Formula & Symmetry & Method & ΔHf [eV per atom] \\
\hline
cubic YIrBi & F-43m & r²SCAN & -0.72 \\
CuCd & Pm-3m & r²SCAN & 0.05 \\
tetragonal Sr₆Si₂C & I4/m & r²SCAN & -0.08 \\
Sr6N3HI2 & P-3m1 & r2SCAN+rVV10 & -1.16 \\